Calculated properties

Ga4CuNi2Y(11-20) surface (R-3m, no. 166), 10.1 Å slab; r2SCAN; mean NN distance 2.471 Å; separation of the film's two opposite outermost atomic planes 8.378 Å; minimum nearest-neighbour distance 2.327 Å
MgHg4Se5 (I-4m2), (100) surface, 8.7 Å film; r2SCAN; E_surf 0.2 J/m2
Sc5Si6 (P2/m); HISS; density of electronic states g(E) within roughly 0.4 eV on either side of the Fermi level 0.317 states/eV per atom
Hf2PdSi2 (C2/m), (100) surface, 4.5 Å film; PBEsol; work function 4.2 eV
Sn7Y3 (Cmmm, no. 65), neutral vacant tin site (VSn) (site 1 of 4), simulation box of 30 atoms; r2SCAN; density of electronic states g(E) within roughly 0.4 eV on either side of the Fermi level 0.364 states/eV per atom
MgO(11-20) surface (P63mc, no. 186), 6.5 Å slab; TM (remark: doubtful: it includes the strain energy of another functional's geometry); E_surf 1.6 J/m2; vs lab value: MgO (Fm-3m): mean surface energy = 1.04 J/m² (powder, smoke particles, heat of solution)
Ir; PBEsol; density of electronic states g(E) within roughly 0.4 eV on either side of the Fermi level 0.914 states/eV per atom
TiO2-II(110) surface, 10.5 Å slab; r2SCAN; electron affinity χ 4.6 eV; vs lab value: TiO2 (phase not stated): electron affinity = 4.8 eV (single crystal, (110) face, derived from measured work function minus bulk Fermi level depth, UPS and conductivity)
Sc2PtSn (P21/m), (010) surface, 6.6 Å film; MGGAC; density of electronic states g(E) within roughly 0.2 eV on either side of the Fermi level 0.500 states/eV per atom
In3NP2(100) surface (Imm2, no. 44), 7.9 Å slab; HSE06; electron affinity χ 4.1 eV
PdCoSb2 (P-3m1, no. 164); PET-OMat-S (machine-learned potential); volume 19 Å3/atom
Hf3NbC2Si2 (P3m1), (11-20) surface, 8.0 Å film; TM; work function 3.5 eV